DFT results

formula	space group	theory	formation energy per atom [eV per atom]	measured
Ni4Si3	Immm	r²SCAN	-0.39	-
Ag3Hg3Sn4O12	P-62m	r²SCAN	-1.02	-
LiBiO3	C2/m	r²SCAN	-1.31	-
rutile ZnF2	P42/mnm	r²SCAN	-2.59	formation enthalpy = -176 kcal/mol (rutile)
SrThSb	I4/mmm	r2SCAN+rVV10	-0.64	-
TlGeCl2F	P21/m	optB86b-vdW	-1.39	-
chalcopyrite CuBSe2	-	r²SCAN	-0.19	-
PbThF6	P-6m2	r2SCAN+rVV10	-3.73	-
ZnAlSbI	P-3m1	r2SCAN+D4	-0.27	-
KLa2Th2Ni4	Immm	r2SCAN+rVV10	-0.22	-
AgLuS2	I41md	r²SCAN	-1.49	-
LiPt	P-6m2	GGA-PBE	-0.61	-
Tl2SrXeS2	R-3m	r2SCAN+rVV10	-1.04	-
Rb2B9C2N7	Amm2	r²SCAN	-1.06	-
β1-Ni3Si	-	r²SCAN	-0.44	formation enthalpy = -149 kJ/mol, or -0.386 eV/atom (298 K)
B2AsP	I-42d	r2SCAN+rVV10	-0.30	-
AcAlO3	Pm-3m	r²SCAN	-3.61	-
Ni9S10	P-3m1	GGA-PBE	-0.33	-
BaAl2Ge2	I4/mmm	r²SCAN	-0.48	-
RhTeI	Pmmn	r2SCAN+rVV10	-0.40	-
RbPb2F5	I4/mcm	r2SCAN+rVV10	-2.62	-
Ba3Ga3SiH	Imm2	r2SCAN+rVV10	-0.51	-
MgRhIrSi2	P4/nmm	r²SCAN	-0.72	-
SrYTe2	R-3m	GGA-PBE	-1.51	-